DFT results

| Crystal | Functional | Remark | Result |
|---|---|---|---|
| In(101)/wurtzite-structured BeO(10−10) | r2SCAN+rVV10 with HSE06 band edges | - | Schottky barrier Φ_n 5.03 eV |
| Fm-3m LaS(100)/I-42d MgSiAs2(001) interface | r2SCAN+rVV10 with HSE06 band edges | this method failed a lab check: a barrier's change between two metals on one substrate | Schottky barrier Φ_n 1.18 eV; Schottky barrier Φ_p 0.58 eV |
| O-terminated diamond(001)/MgCu2 interface | r2SCAN with HSE06 band edges | this method failed its lab check | Schottky barrier Φ_n 4.21 eV; Schottky barrier Φ_p 1.08 eV |
| Pm-3m NiAl(110)/Pbcn AlTaO4(010) interface | r2SCAN+rVV10 with HSE06 band edges | this method failed a lab check: a barrier's change between two metals on one substrate | Schottky barrier Φ_n 0.94 eV; Schottky barrier Φ_p 4.04 eV |
| GaN(0001)/V2C interface | r2SCAN with HSE06 band edges | this method failed its lab check | Schottky barrier Φ_n 0.02 eV; Schottky barrier Φ_p 3.13 eV |
| PtSn on ZnO(0001) | r2SCAN with HSE06 band edges | this method failed its lab check | Schottky barrier Φ_n -0.08 eV; Schottky barrier Φ_p 2.58 eV |
| Ge(111)/OsB2 interface | r2SCAN with HSE06 band edges | this method failed its lab check | Schottky barrier Φ_n 0.52 eV; Schottky barrier Φ_p 0.13 eV |
| Fm-3m Ir(110) on P43212 Cu2S(102) | r2SCAN+rVV10 with HSE06 band edges | this method failed a lab check: a barrier's change between two metals on one substrate | Schottky barrier Φ_n 0.60 eV; Schottky barrier Φ_p 0.71 eV |
| CoSi on ZnS(110) | r2SCAN with HSE06 band edges | this method failed a lab check: a barrier's change between two contacts on one III–V crystal; this method failed a lab check: a barrier's change between two nitrides or other such compounds on Si or Ge | Schottky barrier Φ_n 1.41 eV; Schottky barrier Φ_p 1.95 eV |
| R-3m Sb(0001)/P6_3/mmc LaSeF(0001) interface | r2SCAN+rVV10 with HSE06 band edges | this method failed a lab check: a barrier's change between two metals on one substrate | Schottky barrier Φ_n -0.06 eV; Schottky barrier Φ_p 2.51 eV |
| diamond(111)/ScIn3 interface | r2SCAN with HSE06 band edges | this method failed its lab check | Schottky barrier Φ_n 4.24 eV; Schottky barrier Φ_p 1.06 eV |
| Fm-3m DyH2(111)/I-42m Zr3GeO8(101) interface | r2SCAN+rVV10 with HSE06 band edges | this method failed a lab check: a barrier's change between two metals on one substrate; 4f levels left out | Schottky barrier Φ_n 0.79 eV; Schottky barrier Φ_p 4.92 eV |
| amorphous Tm0.6Al0.4O0.91N0.39 on InGaAs2 | r2SCAN with hybrid band edges | a learned potential made the glass; this method failed its lab check; 4f levels left out | CBO (barrier for electrons) 2.211 eV; VBO (barrier for holes) 1.447 eV |
| R-3m Y2C(10-14) on I4/mmm Ca4Bi2O(001) | r2SCAN+rVV10 with HSE06 band edges | this method failed a lab check: a barrier's change between two metals on one substrate | Schottky barrier Φ_n 0.19 eV; Schottky barrier Φ_p 0.73 eV |
| InAlP2(001)/ZrPt3 interface | r2SCAN with HSE06 band edges | this method failed its lab check | Schottky barrier Φ_n 1.04 eV; Schottky barrier Φ_p 1.20 eV |
| β-Ga2O3(001)/MoN interface | r2SCAN with HSE06 band edges | this method failed its lab check | Schottky barrier Φ_n 0.46 eV; Schottky barrier Φ_p 3.72 eV |
| AuZn on AlN(10-10) | r2SCAN with HSE06 band edges | this method failed its lab check | Schottky barrier Φ_n 3.02 eV; Schottky barrier Φ_p 2.59 eV |
| CoAl(110)/TiO2-terminated cubic perovskite-structured SrTiO3(001) | r2SCAN+rVV10 with HSE06 band edges | - | Schottky barrier Φ_n 0.16 eV |
| CdZnTe2(110)/Sn interface | r2SCAN with HSE06 band edges | this method failed a lab check: a barrier's change between two contacts on one III–V crystal; this method failed a lab check: a barrier's change between two nitrides or other such compounds on Si or Ge | Schottky barrier Φ_n 0.72 eV; Schottky barrier Φ_p 0.76 eV |
| Cmce Ga(111)/P2_1/c As2Se3(010) interface | r2SCAN+rVV10 with HSE06 band edges | this method failed a lab check: a barrier's change between two metals on one substrate | Schottky barrier Φ_n 1.24 eV; Schottky barrier Φ_p 0.73 eV |
| ZrB2 on O-terminated diamond(111) | r2SCAN with HSE06 band edges | this method failed its lab check | Schottky barrier Φ_n 4.15 eV; Schottky barrier Φ_p 1.15 eV |
| AlGaN2(0001)/HfGa3 interface | r2SCAN with HSE06 band edges | this method failed its lab check | Schottky barrier Φ_n 1.16 eV; Schottky barrier Φ_p 3.03 eV |
| Sr on GaP(110) | r2SCAN with HSE06 band edges | this method failed a lab check: a barrier's change between two contacts on one III–V crystal; this method failed a lab check: a barrier's change between two nitrides or other such compounds on Si or Ge | Schottky barrier Φ_n 1.07 eV; Schottky barrier Φ_p 1.16 eV |
| Y2Au on diamond(001) | r2SCAN with HSE06 band edges | this method failed its lab check | Schottky barrier Φ_n 4.39 eV; Schottky barrier Φ_p 0.91 eV |